First-principles data

amorphous oxide with a metal composition of In:Ga:Zn = 3:2:1, O atom (bonded to 3 In at 2.10 to 2.23 Å), defect-free, quenched sample 6 by DFT (r2SCAN) (remark: such values missed their lab check; a learned potential made the glass) => ¹⁷O quadrupole coupling C_Q (eQV_zz/h) 5.63 MHz, quadrupole asymmetry parameter η 0.48
amorphous In-Ga-Zn oxide (In:Ga:Zn = 2:3:1), O atom (bonded to 2 Ga and 1 Zn at 1.81 to 2.11 Å), defect-free, quenched sample 3 by DFT (r2SCAN) (remark: such values missed their lab check; a learned potential made the glass) => ¹⁷O quadrupole coupling C_Q (eQV_zz/h) -4.25 MHz, quadrupole asymmetry parameter η 0.71